Simulation summary

When the Be_C–Al_C pair in carbon (C) [Fd-3m] (defect charge +1, total spin 1, approximate point group C3v) is calculated with PBEsol on HSE06 geometries (remark: such values missed their lab check; not corrected for spin contamination), the spin-spin dipolar zero-field splitting parameter D is 1145 MHz and the magnitude of the zero-field splitting parameter E (spin-spin contribution only) is 0.00 MHz.